Compound; Space group; System; Method; Remark; Result
Zr2PtIn2; I41/amd; -; r²SCAN; -; computed band gap E_g 0.00 eV
RbBeSb; P63/mmc; -; r²SCAN; -; ΔE_f -0.34 eV atom⁻¹
Ca8Ti5Re3O24; P-1; -; r2SCAN+U; -; volume per atom 11.4 Å^3/atom
FeO; C2/c, monoclinic; -; r2SCAN+U; -; "E(lowest collinear) − E(spin spiral) 0.0 meV per magnetic atom; fraction of the spin-twist energy cost canceled by competing exchange interactions 10 %; angular deviation δθ from collinearity for the nearest twisted spin pair in the magnetic spiral 0.00 °; magnitude of the spin-spiral wave vector q 0 ° per nm"
Ni12AlO26; R-3, rhombohedral; -; r²SCAN; -; volume per atom 10.1 Å^3/atom
Mn2PtO6; P42/mnm; (110) surface; r²SCAN; -; E_surf 1.32 J m-2
DyMn2Si2; I4/mmm; -; r²SCAN; -; ΔE_f -0.64 eV atom⁻¹
Ni11Sb; P-3m1, trigonal; -; PBEsol; -; K_0 214 GPa
Co2B6O9F3(NO3); P1, triclinic; -; r2SCAN+U+rVV10; the magnetic order is undecided; total magnetic moment per atom 0.25 μ_B/atom
NaPb3PmO5; P2_1/m, monoclinic; -; r²SCAN; -; ΔE_f -1.86 eV atom⁻¹
SrCuS2O6; P2_1, monoclinic; -; r²SCAN; the magnetic order is undecided; "site magnetic moment (max.) 0.68 Bohr magnetons; magnetic polarization J 0.02 T; spin polarization ratio at the Fermi energy (absolute value) 32 %; energy of the lowest non-ferromagnetic order relative to the ferromagnetic state 0.0 meV per magnetic atom"
HgAuBr3; Cm; -; r2SCAN+rVV10; -; ΔE_f -0.29 eV atom⁻¹
CuMgFeO3; P3m1; -; r2SCAN+U; -; "site magnetic moment (max.) 4.02 Bohr magnetons; magnetic polarization J 0.00 T; energy of the lowest non-ferromagnetic order relative to the ferromagnetic state -8 meV per magnetic atom"
LiNbMnAl; F-43m, cubic; -; r²SCAN; -; "ρ_calc 5.14 g/cc; energy relative to competing phases 149 meV atom⁻¹; cohesive energy (E_coh) 3.78 eV atom⁻¹; N(E_F) 0.39 per eV per atom"
Cs3FeI3Br2F; Pc, monoclinic; -; HSE06; -; ΔE_f -1.57 eV atom⁻¹
PtTiF7; P2/c, monoclinic; -; r2SCAN+rVV10; -; "ρ_calc 5.20 g/cc; energy relative to competing phases 50 meV atom⁻¹; cohesive energy (E_coh) 4.51 eV atom⁻¹"
Cu5RuO4; P2/m, monoclinic; -; r²SCAN; the magnetic order is undecided; "site magnetic moment (max.) 1.12 Bohr magnetons; magnetic polarization J 0.00 T; spin polarization ratio at the Fermi energy (absolute value) 0.00 %"
NaNi4O8; Cmcm; -; r²SCAN; -; K_0 66 GPa
Cs2PtI4Cl2; C2/m, monoclinic; -; r²SCAN; -; K_0 10 GPa
Sr2MnO3; Immm, orthorhombic; -; r²SCAN; -; volume per atom 14.7 Å^3/atom
(21-31) VNiSi surface; P-62m, hexagonal; -; r²SCAN; -; E_surf 2.58 J m-2
(102) ZrNbFe4Sn2 surface; P4/mmm, tetragonal; -; r2SCAN+rVV10; -; WF 3.93 eV
CoRhBi; P4/nmm, tetragonal; -; r2SCAN+rVV10; -; "ρ_calc 11.77 g/cc; cohesive energy (E_coh) 4.31 eV atom⁻¹; N(E_F) 0.751 per eV per atom"
Y2PtSe4; C2/m, monoclinic; -; r2SCAN+rVV10; -; volume per atom 23.7 Å^3/atom